Calculated properties

Compound & Symmetry & Method & Result \\
\hline
orthorhombic Cs₂ZnCoO₄ & #70 & r2SCAN+U shifted to the HSE06 gap & refractive index along the a axis at 589 nm 2.07; RI at 589 nm (along b) 1.85; refractive index nc at 589 nm 1.81 \\
triclinic FeTeBr₇ & #1 & r2SCAN+U+rVV10 shifted to the HSE06 gap & refractive index at 589 nm for light polarized at 39° to b 2.34; 589 nm refractive index for polarization 23° off the c-axis 2.38; n (λ = 589 nm, E at 30° to a) 2.41 \\
orthorhombic Ba₂Nb₂O₇ & #36 & r2SCAN shifted to the HSE06 gap & refractive index along the a axis at 589 nm 2.13; RI at 589 nm (along b) 2.10; refractive index nc at 589 nm 2.16 \\
orthorhombic Li₂IBr·2H₂O & #25 & r2SCAN+rVV10 shifted to the HSE06 gap & refractive index along the a axis at 589 nm 1.82; RI at 589 nm (along b) 1.76; refractive index nc at 589 nm 1.84 \\
K2CdI2F2 & I4/mmm & r2SCAN shifted to the HSE06 gap+SOC & refractive index perpendicular to the c axis at 589 nm 1.79; refractive index nc at 589 nm 1.98 \\
triclinic C₁₀H₁₈Cl₄CuN₄ & #2 & r2SCAN+rVV10 shifted to the HSE06 gap & 589 nm refractive index for polarization 29° off the c-axis 1.64; index of refraction at 589 nm for light polarized almost perpendicular to the ac-plane 1.74; n (λ = 589 nm, E at 34° to a) 1.77 \\
hexagonal SrZnOTe & #186 & r2SCAN shifted to the HSE06 gap & refractive index perpendicular to the c axis at 589 nm 2.56; refractive index nc at 589 nm 2.29 \\
Lu2WO6 & P2/c & r2SCAN shifted to the HSE06 gap & RI at 589 nm (along b) 2.16; n (λ = 589 nm, E at 46° to a) 2.16; 589 nm refractive index for polarization 31° off the c-axis 2.26 \\
monoclinic Rb₃Th₂NpN₆ & #12 & r2SCAN shifted to the HSE06 gap & refractive index at 589 nm normal to the ab plane 2.28; refractive index along the a axis at 589 nm 2.76; RI at 589 nm (along b) 2.76 \\
Cu(O2)(SeO3) & P212121 & r2SCAN shifted to the HSE06 gap & refractive index along the a axis at 589 nm 2.07; RI at 589 nm (along b) 2.92; refractive index nc at 589 nm 2.38 \\
rhombohedral AgMg₂PuO₆ & #146 & r2SCAN shifted to the HSE06 gap & refractive index perpendicular to the c axis at 589 nm 3.91; refractive index nc at 589 nm 4.79 \\
monoclinic WO₂F & #7 & r2SCAN+U shifted to the HSE06 gap & RI at 589 nm (along b) 0.90; 589 nm refractive index for polarization 11° off the c-axis 1.40; n (λ = 589 nm, E at 25° to a) 1.65 \\